Simulation summary

When monoclinic In3AlGaP5 in Cm, monoclinic is calculated with PBE, the density is 4.117 g/cm³, the mean distance to the nearest neighbour is 2.452 Å, the lattice constant a is 21.26 Å, the lattice constant b is 4.077 Å, the lattice constant c is 5.763 Å and the β of the conventional cell is 105.7 °.

When tetragonal ordered ZnTe0.5S0.5 in P-4m2, tetragonal is calculated with PBE, the density is 4.897 g/cm³, the mean distance to the nearest neighbour is 2.473 Å, the mean distance from Te to its 4 nearest neighbours is 2.625 Å and the mean distance from S to its 4 nearest neighbours is 2.422 Å.

When rhombohedral ScAlZnO4 in R3m, rhombohedral is calculated with PBE, the density is 4.287 g/cm³, the mean distance to the nearest neighbour is 1.947 Å and the mean distance from Sc to its 6 nearest neighbours is 2.141 Å.

We ran r2SCAN on monoclinic ordered Si0.3125Ge0.6875 in Pm, monoclinic and found that its density is 4.463 g/cm³, its mean distance to the nearest neighbour is 2.403 Å, its lattice constant a is 6.827 Å, its lattice constant b is 3.951 Å, its lattice constant c is 12.96 Å and its β of the conventional cell is 90.02 °.

When rhombohedral ordered GeTe0.75Se0.25 in R3m, rhombohedral is calculated with PBE, the density is 5.742 g/cm³, the mean distance to the nearest neighbour is 2.741 Å, the lattice constant a is 8.347 Å, the lattice constant c is 10.81 Å, the mean distance from Te to its 3 nearest neighbours is 2.867 Å and the mean distance from Se to its 3 nearest neighbours is 2.639 Å.

When monoclinic In2ScGa3N6 in Cm, monoclinic is calculated with PBEsol, the density is 5.990 g/cm³, the mean distance to the nearest neighbour is 1.989 Å, the lattice constant a is 17.56 Å, the lattice constant b is 3.337 Å, the lattice constant c is 5.372 Å and the β of the conventional cell is 90.04 °.

We ran PBE on BaSr2Sn3O9 in P-3m1 and found that its density is 6.406 g/cm³, its mean distance to the nearest neighbour is 2.221 Å, its lattice constant a is 5.836 Å, its lattice constant c is 7.142 Å, its mean distance from Ba to its 12 nearest neighbours is 2.938 Å and its mean distance from Sr to its 12 nearest neighbours is 2.907 Å.

We ran r2SCAN on Ta2Nb2AsP3 in Cm and found that its density is 9.147 g/cm³, its mean distance to the nearest neighbour is 2.542 Å, its lattice constant a is 11.99 Å, its lattice constant b is 3.347 Å, its lattice constant c is 6.749 Å and its β of the conventional cell is 106.4 °.

When monoclinic YAl4GaN6 in C2, monoclinic is calculated with PBE, the density is 4.943 g/cm³, the mean distance to the nearest neighbour is 2.023 Å, the lattice constant a is 5.225 Å, the lattice constant b is 9.114 Å, the lattice constant c is 5.228 Å and the β of the conventional cell is 108.9 °.

We ran PBEsol on cubic ordered Sr0.75Ca0.25Se in Pm-3m, cubic and found that its density is 4.457 g/cm³, its mean distance to the nearest neighbour is 3.066 Å, its lattice constant a is 6.132 Å, its mean distance from Sr to its 6 nearest neighbours is 3.066 Å and its mean distance from Ca to its 6 nearest neighbours is 3.066 Å.

When rhombohedral ScInAl2O6 in R3, rhombohedral is calculated with PBEsol, the density is 5.148 g/cm³, the mean distance to the nearest neighbour is 1.925 Å, the lattice constant a is 5.110 Å, the lattice constant c is 13.25 Å, the mean distance from Sc to its 6 nearest neighbours is 2.129 Å and the mean distance from In to its 6 nearest neighbours is 2.193 Å.

We ran PBE on orthorhombic In2B2AsP3 in Fmm2, orthorhombic and found that its density is 4.647 g/cm³, its mean distance to the nearest neighbour is 2.197 Å, its lattice constant a is 7.226 Å, its lattice constant b is 7.329 Å, its lattice constant c is 11.31 Å and its mean distance from As to its 2 nearest neighbours is 2.212 Å.

We ran PBE+D3(BJ) on monoclinic Ag2AlGaO2Se2 in Pm, monoclinic and found that its density is 6.185 g/cm³, its mean distance to the nearest neighbour is 2.320 Å, its mean distance from Al to its 3 nearest neighbours is 1.822 Å and its mean distance from Ga to its 3 nearest neighbours is 1.943 Å.

We ran PBEsol on tetragonal TiSiO4 in I-4m2, tetragonal and found that its density is 3.849 g/cm³, its mean distance to the nearest neighbour is 1.799 Å, its mean distance from Ti to its 6 nearest neighbours is 1.935 Å and its mean distance from Si to its 6 nearest neighbours is 1.800 Å.

We ran PBEsol on ZrTiSi2N4O2 in P1 and found that its density is 3.278 g/cm³, its mean distance to the nearest neighbour is 1.717 Å, its lattice constant a is 5.275 Å, its lattice constant b is 5.493 Å, its lattice constant c is 5.633 Å and its mean distance from Ti to its 4 nearest neighbours is 1.931 Å.

When cubic ordered Al0.75Ga0.25As in P-43m, cubic is calculated with r2SCAN, the density is 4.093 g/cm³, the mean distance to the nearest neighbour is 2.456 Å, the lattice constant a is 5.675 Å, the mean distance from Ga to its 4 nearest neighbours is 2.463 Å and the mean distance from Al to its 4 nearest neighbours is 2.455 Å.